DFT results

alpha-SnS (space group Pnma), +3% biaxial strain in the (100) plane
functional: evGW0@r²SCAN
remark: doubtful: the result may owe much to the strain of another method's geometry
calculated E$_g$: 1.75 eV
observed: unstrained SnS (orthorhombic, Pnma): band gap 1.1 eV (approximate)

ordered SrS$_{0.8}$Se$_{0.2}$ (space group C2/m)
functional: PBE0-1/3
calculated E$_g$: 4.48 eV

Rb3AgI4 (space group Cmmm), on the lattice of Rb3InI4
functional: HSE06
calculated E$_g$: 3.55 eV

Sr2CaPbTe4 (space group P2/m)
functional: HSE06
calculated E$_g$: 2.76 eV

lonsdaleite (carbon), started as lonsdaleite
functional: LDA
calculated E$_g$: 3.03 eV
observed: C (diamond, Fd-3m): band gap 5.3 eV (0 K)

Ag1 Au2 Br1 Se3 Te1 (space group Cm)
functional: r2SCAN
calculated E$_g$: 1.01 eV

HfSnO4 (space group Pmn21)
functional: HSE06
calculated E$_g$: 2.79 eV

KIF2 (space group P63/mmc), -3% biaxial strain in the (10-10) plane
functional: PBEsol
calculated E$_g$: 1.55 eV

ZnAl2O4 spinel (space group Fd-3m), -0.75% uniaxial strain along [111]
functional: HSE06
calculated E$_g$: 5.98 eV

LuSc2S4 (space group C2/m)
functional: HSE12s
calculated E$_g$: 0.00 eV

ordered AgBSe$_{0.5}$Te$_{1.5}$ (space group C2)
functional: MVS
calculated E$_g$: 1.64 eV

Ti3Mo2Zn (space group Cmmm)
functional: PBEsol
calculated E$_g$: 0.00 eV

yttrium orthoaluminate (space group Pnma), +2.4% uniaxial strain along [100]
functional: HSE06
calculated E$_g$: 7.35 eV

N3 Nb1 Ta1 V1 (space group Amm2)
functional: PBEsol
calculated E$_g$: 0.00 eV

Hf2 N1 Zn1 (space group R-3m), -2.4% biaxial strain in the (0001) plane
functional: r²SCAN+D3(BJ)-ATM
calculated E$_g$: 0.00 eV

Co1 Ru5 Ta2 (space group I4/mmm), at 1.5 GPa
functional: OFR2
calculated E$_g$: 0.00 eV

Ag1 In1 S5 Zn3 (space group P1), at 2 GPa
functional: HSE06
calculated E$_g$: 2.53 eV

BeNaAgSiSe4 (space group I-4)
functional: HSE06
calculated E$_g$: 2.61 eV

Nb2PbC (space group P63/mmc)
functional: r²SCAN+rVV10
calculated E$_g$: 0.00 eV

Hf1 S1 Se1 (space group P2$_1$/m)
functional: HSE06
calculated E$_g$: 1.43 eV

B4 N1 P2 Sb1 (space group P-4m2)
functional: HSE06
remark: doubtful
calculated E$_g$: 0.31 eV

Al3 B1 In1 Sb5 (space group Imm2)
functional: HSE06
calculated E$_g$: 0.59 eV

ordered Zn$_{0.5}$Hg$_{0.5}$O (space group C2/c), -1.5% biaxial strain in the (001) plane
functional: DD-PBE0
calculated E$_g$: 2.25 eV

gallium(III) sulfide (space group Imm2), +1% biaxial strain in the (001) plane, other dimensions held
functional: evGW0@r²SCAN
calculated E$_g$: 3.20 eV
observed: unstrained Ga2S3 (Cc): band gap 3.2 eV